DFT results

Calculations on monoclinic CaZnAs (space group C2/m) with DFT-PBEsol yield a lowest zone-centre optic mode frequency (negative when imaginary) of 103.6 cm⁻¹.

With PET-OMat-S (machine-learned potential), we obtain for tetragonal WPd$_{4}$ (space group I4/m) a lowest zone-centre optic mode frequency (negative when imaginary) of 116.4 cm⁻¹.

With DFT-PBEsol, we obtain for tetragonal Ti$_{4}$Co (space group I4/m) a lowest zone-centre optic mode frequency (negative when imaginary) of 112.0 cm⁻¹.

With PET-OMat-S (machine-learned potential), we obtain for monoclinic LiBa$_{2}$AlS$_{4}$ (space group P2$_{1}$/m) a lowest zone-centre optic mode frequency (negative when imaginary) of 16.33 cm⁻¹.

Calculations on trigonal AgInSe$_{2}$ (space group P3m1) with PET-OMat-S (machine-learned potential) yield a lowest zone-centre optic mode frequency (negative when imaginary) of 32.44 cm⁻¹.

With DFT-PBEsol, we obtain for monoclinic Ba$_{2}$Mg$_{2}$Ga (space group C2/c) a lowest zone-centre optic mode frequency (negative when imaginary) of 50.42 cm⁻¹.

With DFT-PBEsol, we obtain for PtNiCu6 (space group C2/m) a lowest zone-centre optic mode frequency (negative when imaginary) of 94.30 cm⁻¹.

Calculations on cubic VMnFeGa (space group F$\bar{4}$3m) with PET-OMat-S (machine-learned potential) yield a lowest zone-centre optic mode frequency (negative when imaginary) of 203.8 cm⁻¹.

With DFT-PBEsol, we obtain for tetragonal Cr$_{2}$Rh$_{3}$Zn (space group P4/mmm) a lowest zone-centre optic mode frequency (negative when imaginary) of 118.5 cm⁻¹.

With DFT-PBEsol, we obtain for tetragonal Ti$_{3}$Au$_{4}$ (space group I4/mmm) a lowest zone-centre optic mode frequency (negative when imaginary) of 63.24 cm⁻¹.

Calculations on hexagonal ScRhAs (space group P$\bar{6}$2m) with MACE-MPA-0 (machine-learned potential) yield a lowest zone-centre optic mode frequency (negative when imaginary) of 70.67 cm⁻¹.

Calculations on tetragonal HfTaSe (space group P4/nmm) with rVV10 yield a lowest zone-centre optic mode frequency (negative when imaginary) of 51.67 cm⁻¹.

Calculations on tetragonal Y$_{2}$AuSi$_{2}$ (space group P4/mbm) with DFT-PBEsol yield a lowest zone-centre optic mode frequency (negative when imaginary) of 44.43 cm⁻¹.

With DFT-r2SCAN, we obtain for tetragonal Fe$_{4}$Co$_{3}$Pd (space group I4/mmm) (remark: doubtful: it relaxed to a cell whose proportions differ from the given one's by over 8%) a lowest zone-centre optic mode frequency (negative when imaginary) of 137.0 cm⁻¹.

With optPBE-vdW, we obtain for orthorhombic Ni$_{2}$CuAl (space group Pmmm) a lowest zone-centre optic mode frequency (negative when imaginary) of 163.2 cm⁻¹.

Calculations on monoclinic Rb$_{2}$CdSbH (space group P2$_{1}$/m) with DFT-PBEsol yield a lowest zone-centre optic mode frequency (negative when imaginary) of 28.24 cm⁻¹.